First-principles data

CsV$_3$O$_{12}$SeTe (P6$_3$, hexagonal), start: r²SCAN; G₀W₀@r²SCAN; minimum direct gap from r²SCAN-based G₀W₀: 4.38 eV; minimum direct gap minus fundamental gap from G0W0 on top of r2SCAN: 0.00 eV
Bi2Ga3Te6 (P-3m1); r²SCAN+rVV10; magnetization M: 0.00 μ_B/atom
Pt$_2$Ba (P6/mmm, hexagonal); r2SCAN; magnetization M: 0.00 μ_B/atom
TiO$_5$S (Cc, monoclinic); r²SCAN+D4; ρ: 3.21 g cm⁻³; decomposition energy ΔE$_d$ (compound minus competing phases): 23 meV atom⁻¹ [experimental value: TiO5S (orthorhombic, Pmn21): density 2.96 g/cm³]
Zn$_2$P$_2$Se$_6$ (P-31m, trigonal); r²SCAN+rVV10; hole effective mass averaged in the layer plane: 0.42 m0
CsF$_3$ (Pa-3, cubic); r2SCAN; magnetization M: 0.00 μ_B/atom
NiAs-type TiSb; PBEsol with the coupling to phonons; γ: 6.07 mJ/(mol K²)
Ta$_2$Na$_2$O$_5$F$_2$ (P2$_1$, monoclinic); r2SCAN; ρ: 6.26 g cm⁻³; decomposition energy ΔE$_d$ (compound minus competing phases): 7 meV atom⁻¹; cohesive energy E$_c$: 6.16 eV atom⁻¹ [experimental value: Ta2Na2O5F2 (β, C2/m): density 6.02 g/cm³ (direct density measurement)]